First-principles data

compound; symmetry; system; method; remark; result
orthorhombic ZrSnS3Se; No. 31; -; HSE06+D3; -; calculated band gap 0.93 eV
orthorhombic La2RhSn4; No. 38; (010)-oriented surface, 9.2 Å film; optB88-vdW; -; work function 3.60 eV
rhombohedral TiAu3Zn3; No. 148; -; r²SCAN; -; net magnetic moment 0.15 μB per atom
Pb5Sn2Se7; C2/m; (010) surface, 13.4 Å film; HSE; -; calculated band gap 1.07 eV
B-Nb2O5; C2/c; Al substituting for Nb, 1 in 8; r²SCAN; -; "net spin moment of the cell 2 μB; largest spin moment on one atom 0.787 μB"
orthorhombic Cd8S7Se; No. 25; neutral sulfur antisite on the cadmium site (site 5 of 6), 32-atom cell, from the pure elements; mBEEF; doubtful: it includes the strain energy of another functional's geometry; formation energy 3.53 eV
Mn2Fe3Pt2Ni3; P4mm; (110) surface, 3.7 Å film; HSE; not the ground state; calculated band gap 0.00 eV
monoclinic TiRuO4; No. 14; (001)-oriented surface, 4.9 Å film; MACE-MPA-0 (machine-learned potential); -; surface energy 0.98 J/m²
tetragonal ZrNiGe2; No. 129; neutral zirconium vacancy, 32-atom cell; BLYP; -; density of states within about 0.4 eV of the Fermi level 0.622 states/eV per atom
NiAs-type AlP; No. 194; (10-10)-oriented surface, 15.5 Å film; r2SCAN+rVV10; doubtful: it includes the strain energy of another functional's geometry; surface energy 1.37 J/m²
Pb4Sn4Se2Te3S3; C2/m; -; r²SCAN; doubtful: the cell and its end members may not have kept one structure; energy of mixing from Pb2Sn2SeTe3 and Pb2Sn2SeS3 in the Cmmm structure 19.98 meV/atom
monoclinic La3Pt4Ge2; No. 12; -; BLYP; -; density of states within about 0.2 eV of the Fermi level 0.652 states/eV per atom
Ca2Pt7CuP3; I-4m2; neutral Ca vacancy, 26-atom cell; r²SCAN; -; "mean outward shift of the defect site's first shell of neighbours -0.016 Å; largest shift of a host atom 0.227 Å"
monoclinic ZnCdSb2Te4Cl2; No. 12; -; vdW-DF3-opt1; doubtful: it includes the strain energy of another functional's geometry; energy of mixing from CdSbTe2Cl and ZnSbTe2Cl in the C2/m structure 14.07 meV/atom
monoclinic Co2Zr3Si4; No. 12; -; r²SCAN; -; density of states within about 0.4 eV of the Fermi level 0.566 states/eV per atom
tetragonal BaPbCl4; No. 123; neutral barium antisite on the lead site, 24-atom cell, from the pure elements; LDA; doubtful: it includes the strain energy of another functional's geometry; formation energy -4.66 eV
rhombohedral Ge6SiC; No. 160; (11-20)-oriented surface, 9.5 Å film; GGA-PBEsol; -; work function 4.59 eV
Al2PAs; -; slab model of the (110) surface, about 8 Å thick, with N for the outermost As; optB88-vdW; -; calculated smallest direct gap 1.241 eV
γ-MnO2; No. 12; (001)-oriented surface, 10.5 Å film; HSE; not the ground state; surface energy 0.87 J/m²
hexagonal Ba3Sr2Al5Sn; No. 187; neutral tin antisite on the aluminum site (4-fold site), 33-atom cell; N12; -; density of states within about 0.4 eV of the Fermi level 0.519 states/eV per atom
tetragonal ZrMn2V; No. 123; -; MACE-MPA-0 (machine-learned potential); -; volume 13.9 Å³ per atom
vacancy-ordered double perovskite Rb2TeI6; No. 128; neutral iodine vacancy (3-fold site), 36-atom cell; AM05; -; "net spin moment of the cell 1 μB; largest spin moment on one atom 0.298 μB"
tetragonal YGe2NbO8; No. 119; gallium incorporated on the germanium sublattice (site 1 of 2), 1 in 8; GGA-PBEsol; doubtful: the moment doesn't fit the electron count, so bands are partly filled on this k-mesh; "net spin moment of the cell 0.871 μB; largest spin moment on one atom 0.035 μB"
rhombohedral Sn4SbP2; No. 166; aluminum incorporated on the tin sublattice (6-fold site), 1 in 16; r²SCAN; -; "lattice constant a 4.080 Å; lattice constant c 36.30 Å; mean distance from the doped site to its 6 nearest neighbours 2.796 Å; change in volume per atom -1.586 %"